Calculated properties

Q: What does r²SCAN+rVV10 give for neutral nitrogen in an interstitial position (N(i)) in tetragonal SrMg6Al2 (P4/mmm) (72-atom cell, from the pure elements) (remark: doubtful: it includes the strain energy of another functional's geometry)?
A: The E_form is -1.32 eV.